## low quartz (SiO2), substitutional Cr impurity at the Si site (Cr_Si), charge 0, spin 1, about C2 symmetry, nucleus: O with 2 Si at 1.61 Å, 4.04 Å from the atom with the most spin, mean of 2 alike
DD-PBE0 on HSE06 geometries results
a_iso(¹⁷O): -0.48 MHz
¹⁷O anisotropic HFCC A_aniso (A∥ = A_iso + 2A_aniso): -0.21 MHz
¹⁷O quadrupolar coupling constant CQ: -5.40 MHz
atomic spin population (Voronoi partitioning): 0.001 electrons

## HfZrO4 [Pc], F on O's site, polar orthorhombic phase, Hf and Zr in alternate (001) planes, charge 0, spin 1/2, on the O site with 1 Hf and 2 Zr at a mean 2.11 Å, about C1 symmetry, nucleus: O with 2 Hf at 2.13 to 2.18 Å and 2 Zr at 2.14 to 2.18 Å, 2.18 Å from the atom with the most spin
PBEsol on HSE06 geometries results
a_iso(¹⁷O): 0.37 MHz
¹⁷O anisotropic HFCC A_aniso (A∥ = A_iso + 2A_aniso): -5.68 MHz
¹⁷O quadrupolar coupling constant CQ: -0.75 MHz
atomic spin population (Voronoi partitioning): 0.073 electrons